Computed values

At the MACE-MPA-0 (machine-learned potential) level, a neutral O vacancy (next to 2 Ti) in Ba2TiNbO6 [P4/mmm] (30-atom cell, from the pure elements) shows a ΔE_f of 5.67 eV.